Simulation summary

1. ZrAgAl (P63/mmc), (11-20)-oriented surface, d_slab = 6.8 Å: MS0 computed band gap 0.00 eV
2. Nb8Cu3NiAl12 (R-3m): HSE06 computed band gap 0.00 eV
3. RbKMgSnTe4 (I222): r²SCAN computed band gap 1.35 eV
4. Mg2CdS3 (Fdd2), (010)-oriented surface, d_slab = 12.1 Å: HSE06 computed band gap 3.68 eV
5. BaRhAg2In4 (R-3m): HSE06 computed band gap 0.00 eV
6. PbSn2Se2Te (P3m1), (11-20)-oriented surface, d_slab = 6.5 Å: HISS+SOC computed band gap 0.81 eV
7. CsKNiCl5 (Imm2): LDA (remark: doubtful: the gap is so narrow that the bands may be crossed or inverted) computed band gap 0.12 eV
8. Al3B2As5 (R3m): rev-vdW-DF2 computed band gap 0.47 eV
9. Pt3PdNi4 (P4mm): HSE06 computed band gap 0.00 eV
10. SrCa2Au (P4mm): HSE12s+SOC computed band gap 0.00 eV
11. AcLaTl2Te2Se2 (P2/m): DD-PBE0 computed band gap 1.99 eV
12. FrLuSe2, (11-20) surface slab, slab thickness of about 8 Å, indexed in the ordered cell, Fr atoms nearest the surface replaced with Cs: HSEsol computed band gap 2.88 eV
13. La5In3 (I4/mcm), (101)-oriented surface, d_slab = 5.5 Å: HSE06 computed band gap 0.00 eV
14. Cu2AgAsS4 (C2): WC computed band gap 0.00 eV
15. TaAs (tantalum arsenide) (P63/mmc), (10-10)-oriented surface, d_slab = 14.4 Å: HSE06 computed band gap 0.00 eV
16. SbP (antimony phosphide) (R3m), nanosheet, 5 monolayers: r²SCAN+D3(BJ) computed band gap 0.00 eV
17. HfTi2Sb (Cmcm), (010)-oriented surface, d_slab = 10.0 Å: r²SCAN+D3(BJ)-ATM computed band gap 0.00 eV
18. BaCaZn2Sn2 (Imm2): r²SCAN computed band gap 0.00 eV
19. Sc2InN3 (Pmmn): HSEsol computed band gap 1.97 eV
20. YVGe (P4/nmm): HSE06 computed band gap 0.00 eV
21. PrCoGe (P4/nmm), (100)-oriented surface, d_slab = 4.1 Å: PBEsol+SOC computed band gap 0.00 eV
22. MgPd4Sn2 (R-3m): HISS computed band gap 0.00 eV
23. Cd2GePbAs4 (Fmm2): HSE06 computed band gap 0.00 eV
24. Nb8Ge (Fmmm), (100) surface, 9.2 Å film: PBEsol computed band gap 0.00 eV
25. AlInB4N2Sb4 (Cm): HSE06 computed band gap 0.00 eV
26. Ta3NbO10 (Pm): r²SCAN computed band gap 3.29 eV
27. BaY2Ag3, (110) surface slab, slab thickness of about 8 Å, indexed in the ordered cell, Ba atoms nearest the surface replaced with Sr: PBEsol computed band gap 0.00 eV
28. MgZnO2 (P4/nmm), (100)-oriented surface, d_slab = 7.5 Å: HISS computed band gap 2.89 eV [observed: Mg0.5Zn0.5O (alloy): band gap 4.5 eV (film, metastable solid solution)]
29. SrCa2Zn2Si2 (R-3m), (11-20)-oriented surface, d_slab = 8.3 Å: HSE06 computed band gap 0.00 eV
30. PdNi2Sn4 (C2/m): r²SCAN+rVV10 computed band gap 0.00 eV
31. Na3VBr6 (C2), (100)-oriented surface, d_slab = 13.4 Å: PBEsol computed band gap 0.00 eV
32. In6Ga4As3P3Sb4 (C222): HSE06 computed band gap 0.46 eV